lanthanum-doped wurtzite GaN (4.17% of cation sites), cell and ions relaxed to zero stress, one Ga$_{46}$La$_{2}$N$_{48}$ SQS cell, single ferroelectric domain
functional: LDA
remark: not checked against measurements
piezoelectric constant e33: 0.89 C/m²
piezoelectric constant e31: -0.49 C/m²
piezoelectric constant e15: -0.39 C/m²
piezoelectric constant e31,f of a clamped film: -0.75 C/m²

wurtzite Al$_{0.67}$Sc$_{0.33}$N(0001) film sandwiched between N-terminated VN(111) electrodes under short-circuit conditions, single-domain film of 8 cation layers, zigzag-chain ordering of the minority cation, abrupt interfaces, rocksalt VN coherently strained to the film
functional: r2SCAN+rVV10
remark: not checked against measurements; an electrode reconstructed
out-of-plane zero-field polarization of the structure in the film's middle (counted from the layered hexagonal structure): 104.6 μC/cm²
out-of-plane strain in the film's middle (relative to the bulk at the same in-plane lattice): 0.0 %

polar orthorhombic (Pca21) HfO2 with Er on 12.5% of the cation sites and compensating vacancies on 3.12% of the O sites, stress-free, one quasi-random Hf28Er4O62 cell, uniform polarization reversal with oxygen crossing the cation planes, through Pbcm
functional: PBEsol
remark: not checked against measurements
switching barrier: 177.0 meV per formula unit
energy of the reversed state relative to the start, with the dopants left in place: 19.3 meV per formula unit
spontaneous polarization (half the charge switched along c): 69.7 μC/cm²

HNMe2 adsorbed on Si(111), with one Cl on each top Si atom, coverage 0.87 × 10¹⁴ cm⁻², molecular state
functional: r2SCAN+rVV10
net Bader charge on the adsorbate: 0.00 e
vacuum level shift on adsorption: 0.19 eV

amorphous InGaZnO4, O atom (of a hydroxyl; neighbours Zn at 2.04 Å (which has 5 O), Ga at 2.17 Å (6 O), In at 2.32 Å (6 O); H at 0.986 Å; 0.99 Å from the defect) at interstitial H (charge +1; as a hydroxyl; nearest metals Zn at 2.2 Å, In at 2.6 Å, Ga at 2.7 Å, In at 2.8 Å and Ga at 2.9 Å)
functional: r2SCAN with a full core hole
remark: such values missed their lab check; a learned potential made the glass
shift of the onset of the O K-edge absorption (relative to the same atom without the defect): 1.37 eV
shift of the centroid of the O K-edge absorption (relative to the same atom without the defect): 0.58 eV

hydrogenated amorphous silicon carbonitride (SiCN:H) with 39% H (modelled as Si36N22C28H54), reaction Si-H + H2O → Si-OH + H2 of one molecule with one Si-H bond, at one 1.48 Å bond picked for a low product, with the attacked Si bonded to 2 H, 1 N and 1 C, and the leaving H to 1 Si
functional: r2SCAN+rVV10
remark: the glass is a bond-switching model
zero-point correction to the energy of the molecule beside the bond before it reacts (relative to the free gas and the empty glass): 0.04 eV
zero-point correction to the transition-state energy (relative to the free gas and the empty glass): -0.03 eV
zero-point correction to the reaction energy (from the free gas and the empty glass, with the by-product removed to the gas): -0.14 eV

the reaction Mo(OH)Cl4* → MoCl4* + OH* on Mo/N-terminated β-Mo2N(001)
functional: harmonic transition-state theory on rev-vdW-DF2
remark: this method missed its lab check on barriers
log10 of the forward rate constant in s⁻¹ (200 °C): 3.9
log10 of the forward rate constant in s⁻¹ (300 °C): 5.5
log10 of the forward rate constant in s⁻¹ (400 °C): 6.6
log10 of the backward rate constant in s⁻¹ (300 °C, per site at unit coverages): 2.7

Cu in Fm$\bar{3}$m, #225, Pd_Cu at the ESF on the (111) plane
functional: RPBE on r2SCAN geometries
remark: not checked against measurements
segregation energy (on the site nearest the fault plane, negative if bound): 0.007 eV
segregation energy (on the lowest site near the fault, negative if bound): 0.004 eV

a-InZnO (In:Zn = 1:2), Zn atom (bonded to 4 O and 1 H; to 4 O without the defect; 1.74 Å from the defect) at an O vacancy holding two H (charge 0; as two H on metals; the missing O was bonded to 4 In; nearest metals In at 2.3 Å, In at 2.6 Å, In at 2.6 Å, In at 2.8 Å and Zn at 3.0 Å)
functional: LAK on r2SCAN geometries
remark: such values missed their lab check; a learned potential made the glass
quadrupole coupling C_Q of ⁶⁷Zn: -13.8 MHz

gaseous Ta(OMe)5, name: pentamethoxotantalum
functional: ωB97X-D3(BJ)
shortest Ta-O distance (center to ligand): 1.897 Å
longest Ta-O distance (center to ligand): 1.920 Å
smallest O-Ta-O angle: 86 degrees
largest O-Ta-O angle: 173 degrees

NiAl in Pm-3m, Al vacancy
functional: PBEsol + dilute-defect thermodynamics with r2SCAN vibrations
remark: the same calculation in r2SCAN missed its lab check on diffusion in compounds
log10 of the equilibrium concentration per lattice site at 400 °C (stoichiometric crystal): -14.3
log10 of the equilibrium concentration per lattice site at 400 °C (0.2 at.% excess Al): -17.2
log10 of the equilibrium concentration per lattice site at 400 °C (0.2 at.% excess Ni): -12.8

rutile TiO$_{2}$, Al substitutional on Ti ($\mathrm{Al_{Ti}}$), charge 0, spin 1/2, about C1 symmetry, nucleus: Ti with 6 O at 1.84 to 2.17 Å, 2.17 Å from the atom with the most spin
functional: DD-PBE0 on HSE06 geometries
isotropic ⁴⁷Ti hyperfine coupling a: 2.34 MHz
axial ⁴⁷Ti hyperfine coupling b (A∥ = a + 2b): -0.16 MHz
quadrupole coupling eQVzz/h of ⁴⁷Ti: -16.4 MHz
net spin on the atom (in its Voronoi cell): -0.020 electrons

180° ferroelectric domain wall parallel to (010) in the polar orthorhombic (Pca2_1) phase of Hf$_{0.889}$La$_{0.056}$Ta$_{0.056}$O$_{2}$, tetragonal pattern uninterrupted at the wall, in-register polar layers, 216-site random-alloy model, one configuration only
functional: HSE06 on r2SCAN+rVV10 geometries
remark: not checked against measurements
mean barrier for the wall to move one step, held flat (with oxygen staying in its cation tetrahedron): 79 mJ/m²

gas-phase dissociative electron attachment e⁻ + Ir(EtCp)(cod) → Ir(cod) + EtCp⁻, cod: 1,5-cyclooctadiene
functional: PBE0-D3(BJ)//ωB97X-D3(BJ)
remark: not checked against measurements
thermochemical threshold energy at 0 K: 3.35 eV

amorphous Si$_{3}$N$_{4}$ surface with 4.3 NH$_{2}$ nm⁻² and 4.3 NH nm⁻², reaction NH2* + FC6H4NH2 → C6H5FN* + NH3, 1.16 nm² slab cell, gas phase at 10 Pa
functional: transition-state theory on rev-vdW-DF2//r2SCAN+rVV10
remark: not checked against measurements; its edge-sharing tetrahedra may be unusually reactive; one patch of a glass that a learned potential made; the slab has a lower form; with estimated vibrations
Arrhenius activation energy of desorption of the gaseous product (250 °C): 0.47 eV
log10 of the rate constant of desorption of the gaseous product in s⁻¹ (250 °C): 11.7

fluorinated monoclinic HfO2(-111), with 18.3 F per nm², reaction Hf* + F* + Zn(C2H5)2(g) → Hf(C2H5)* + ZnF(C2H5)(g) at a top Hf atom (originally bonded to already come out onto the surface, 6.3 Å from its site, and has 6 F), in a rebuilt form of the surface, 1.31 nm² cell
functional: HSE06-D3(BJ)//r2SCAN+rVV10
remark: not checked against measurements; the surface has many rebuilt forms, and lower ones may exist; the surface is metastable, as it has a lower form
reaction energy of the ligand's uptake: 1.03 eV

an adlayer of NO on Si-terminated HfSi(210) (axes b < c < a), 1.07 nm² cell
functional: harmonic free energies on optB88-vdW//rev-vdW-DF2
remark: not checked against measurements; rough, and ignores reactions; a lower bound, as no denser layer was counted
equilibrium coverage (200 °C, under 10 Pa of NO): 10.3 per nm²
equilibrium coverage (300 °C, under 10 Pa of NO): 9.4 per nm²

scission of surface-bound CHNC(CH$_{3}$)NC into surface-bound CH$_{3}$C(N)NC and CH on the Al/Co termination of CoAl(110)
functional: harmonic transition-state theory on optB88-vdW//rev-vdW-DF2
remark: the same calculation in rev-vdW-DF2 missed its lab check on barriers; the program warned about an electronic state
log10 of the backward rate constant in s⁻¹ (300 °C, per site at unit coverages): -1.1

B at the coincidence boundary between Mo (001) and TiN (001), interfacial solute density of one atom per 0.79 nm², 8:9 surface cells in coincidence at 45°, TiN side strained by -0.7% and -0.7%
functional: r2SCAN
remark: not checked against measurements; an idealized interface, with no sites tried inside the TiN
segregation energy from an interstitial site in bulk Mo (negative if bound) (most stable site): -2.96 eV

one Li atom on free-standing monolayer 1T-PtSe2 with two Se vacancies, one in each face and as close as they can be, where it lands
functional: r2SCAN+rVV10
Bader charge of Li: 0.91 e
Hirshfeld moment of Li: 0.02 μB
net spin moment: 1 μB
shortest Li-Pt distance: 2.66 Å

rearranged form of amorphous SiO2 with F, after adsorbing 1.4 HF per nm², reaction HF(g) → HF(surface, split or whole), 1.45 nm² cell
functional: (RPA+rSE)@PBEsol//r2SCAN+rVV10
remark: not checked against measurements; a rebuilt layer, which a real surface needn't reach; one patch of a glass that a learned potential made
mean reaction energy (from zero up to this coverage): -0.88 eV

the gas-phase dissociative ionization e⁻ + WEtF5 → WEtF4 + F⁺ + 2 e⁻
functional: B2GP-PLYP-D3(BJ)//ωB97X-D3(BJ)
remark: not checked against measurements
thermochemical threshold energy at 0 K: 21.63 eV

gas-phase dissociative electron attachment e⁻ + InF3(PMe3) → InF2(PMe3) + F⁻
functional: r2SCAN-D4//ωB97X-D3(BJ)
remark: not checked against measurements
thermochemical threshold energy at 0 K: 1.46 eV

am-TiSi, without spin polarization
functional: r2SCAN
remark: not checked against measurements; a learned potential made the glass
density: 4.21 g/cm³
density of states at the Fermi level: 0.58 states/(eV atom)